Computed values

bare NiSi(010), in the setting Pnma, whose b is the shortest axis versus amorphous SiO2 with 4.1 OH per nm², initial uptake of MoCl5 after the inhibitor (dimethylamino)trimethylsilane (100 Pa; a full layer wherever it stays), precursor at 10 Pa by transition-state theory on optB88-vdW//r²SCAN+rVV10 (no better than guessing on published processes) (remark: r2SCAN+rVV10 missed its lab check on sticking probabilities; first steps on ideal surfaces, not a film's selectivity; one patch of a glass that a learned potential made; the slab has a lower form; this approach missed its lab check on selectivity; uptake on NiSi(010) may be too high) → log10 of the uptake rate on NiSi(010) over that on SiO2 (250 °C) 13.7